Calculations on rhombohedral ZnO (R3m, #160) with r2SCAN + SOC (remark: The undoped crystal's own electrons and holes change the coefficient by 10 μV/K or more up to 10¹⁸ per cm³ at 900 K, and the second set's often at heavier doping and lower temperature too. Those values hang on the gap, and on giving electrons and holes the same relaxation time. r2SCAN usually makes a gap too narrow. HSE06 gives these bands a gap of 2.47 eV) yield a S (undoped, τ ∝ 1/DOS, 900 K) of -632 μV/K.
With HSE06 + SOC, we obtain for electrons in orthorhombic ordered Sn0.5Ge0.5O2 (Cmmm, #65) a S (600 K, doping 1e+18 cm⁻³) of -400 μV/K, a S (600 K, doping 1e+19 cm⁻³) of -210 μV/K and a S (600 K, doping 1e+20 cm⁻³) of -68 μV/K.
Calculations on holes in orthorhombic SrB2O4 (Pbcn, #60) with r2SCAN + SOC yield a S (300 K, doping 1e+18 cm⁻³) of 703 μV/K, a S (300 K, doping 1e+19 cm⁻³) of 505 μV/K, a S (300 K, doping 1e+20 cm⁻³) of 309 μV/K and a S (300 K, doping 1e+21 cm⁻³) of 132 μV/K.
Calculations on tetragonal ScCoSr2AsO3 (P4/nmm, #129) with r²SCAN yield a pressure coefficient dω/dp of the highest optical phonon of 4.7 cm-1/GPa, a −∂ln ν/∂ln V for the topmost phonon mode of 0.70, a γ_min for phonon modes with ω ≥ 50 cm-1 of 0.29 and a B of 99 GPa.
With r²SCAN, we obtain for monoclinic RuPS (P21/c, #14) (at 600 K) a percentage ratio of third-order to harmonic forces under classical thermal sampling of 14, a percentage of the inverse lifetime of heat-carrying phonons due to four-phonon collisions of 3 and a percent of lattice heat conduction due to interband phonon tunneling of 1.
Calculations on trigonal Cd2SrSb2 (P-3m1, #164) with HSE06 + SOC yield an intrinsic carrier concentration at 300 K of 1.7e+15 cm^-3, an intrinsic carrier concentration at 600 K of 3e+17 cm^-3 and an intrinsic carrier concentration at 900 K of 2.3e+18 cm^-3.
With r2SCAN + SOC, we obtain for holes in trigonal Nb4Sr5O15 (P-3m1, #164) a S (900 K, doping 1e+18 cm⁻³) of 829 μV/K, a S (900 K, doping 1e+19 cm⁻³) of 630 μV/K, a S (900 K, doping 1e+20 cm⁻³) of 432 μV/K and a S (900 K, doping 1e+21 cm⁻³) of 236 μV/K.
Calculations on monoclinic La3NTe3 (C2/m, #12) with r2SCAN and r2SCAN+rVV10 yield an ω_LO,max of 503 cm-1.
Calculations on Sr2GeO4 (Pnma) with r²SCAN yield an E_form of -2.72 eV per atom.
With r2SCAN+U, we obtain for monoclinic HfCoLa2O6 (P21/c, #14) (at 600 K) a phonon frequency at which cumulative κ_lat reaches 50% of the total of 47 cm-1 and a phonon frequency at which cumulative κ_lat reaches 90% of the total of 167 cm-1.
Calculations on tetragonal CrSiAsO (P4/nmm, #129) with r²SCAN (remark: has imaginary modes; without LO-TO splitting) yield a maximum zone-center phonon frequency (no LO-TO splitting) of 491 cm-1.
With HSE06 + SOC, we obtain for electrons in CaMg(AsO4)F (C2/c) a S (600 K, doping 1e+18 cm⁻³) of -487 μV/K, a S (600 K, doping 1e+19 cm⁻³) of -292 μV/K and a S (600 K, doping 1e+20 cm⁻³) of -120 μV/K.
With r²SCAN, we obtain for monoclinic NiZr2P (P21/m, #11) a superconducting energy gap of 0.020 meV, a London penetration depth λ_L of 75 nm, a coherence length of 2500 nm, a phonon-enhanced Sommerfeld coefficient of 7.1 mJ/(K² mol of formula units), a density of states at the Fermi level for both spins of 0.56 per eV per atom and a Drude plasma frequency of 3.1 eV.
Calculations on the O 1s core level of tetragonal Sr3SiO5 (P4/ncc, #130) (reference: IrO2, in space group 136) with r²SCAN yield a core-level binding energy referenced to the VBM of 528.81 eV, a core-level shift of -1.19 eV, an initial-state component of the XPS chemical shift of -3.38 eV and a final-state part of the XPS binding energy shift of 2.19 eV.
Calculations on monoclinic CoZnSr3O6 (C2/c, #15) with r2SCAN+U and PBEsol+U yield an ω_LO,max of 609 cm-1.
Calculations on orthorhombic ZrGeSe3S (Cmc21, #36) with r2SCAN+rVV10 yield a vibrational contribution to the free energy at 50 K of 32 meV atom⁻¹, a vibrational contribution to the free energy at 100 K of 28 meV atom⁻¹, a vibrational contribution to the free energy at 200 K of 9 meV atom⁻¹, a vibrational contribution to the free energy at 298 K of -20 meV atom⁻¹, a vibrational contribution to the free energy at 600 K of -153 meV atom⁻¹ and a vibrational contribution to the free energy at 1000 K of -389 meV atom⁻¹.